Computed values

We ran RPBE//r2SCAN+rVV10 on the reaction O-Hf(NEtMe)3* + AcOH → O-Hf(NEtMe)2(OAc)* + HNEtMe (co-reactant's ligand exchange; following O-H* + Hf(NEtMe)4 → O-Hf(NEtMe)3* + HNEtMe; the grafted Hf is bonded to one O and one OH of the surface) on α-cristobalite SiO2(101) with 4.9 single silanols per nm² (1.63 nm² cell) (remark: not checked against measurements; includes a rearrangement after desorption; other bonds change too) and found that its desorption energy of the gaseous product is -1.13 eV.

We ran r2SCAN+rVV10 on the etch step (*Si)SiH3 + *Si-H → *Si-*Si + SiH4(g), where the two that stay were already bonded before the step (SiH4 leaving, with a neighbour's H; once the site has reacted with 2 H2) on Si(100)-(2×1):H with one H on each dimer atom (lateral cell area of 1.18 nm²) (remark: this method missed its lab check on desorption; a better way to the gas may need less) and found that its desorption energy of the gaseous product is 0.07 eV.